Simulation summary

We ran r2SCAN ΔSCF on a Zn atom (neighbours O at 1.92, 1.92, 1.92 and 2.27 Å; nearest metal Ga at 3.09 Å; 2.8 Å from the defect) at interstitial H (charge +1; as a hydroxyl; nearest metals In at 2.6 Å, In at 2.6 Å, Zn at 2.8 Å, Ga at 3.0 Å and Ga at 3.0 Å) in underdense amorphous InGaZnO<sub>4</sub> of density 5.53 g/cm³ (remark: not checked against measurements; a learned potential made the glass; without the cell's charged background, about 0.2 eV higher per unit of positive charge) and found that its Zn 2p XPS binding energy shift vs. the mean over Zn atoms in the defect-free film is 0.41 eV.